Calculated properties

At the HSE06+D3(BJ) level, C$_{2}$Cl$_{3}$N (P2$_{1}$/c) (at p = 1.5 GPa) shows a calculated E$_{g}$ of 5.85 eV.